Calculated properties

With LDA (VWN), we obtain for an ultrathin sheet of GeSb2Te4 a calculated bandgap energy of 0.40 eV.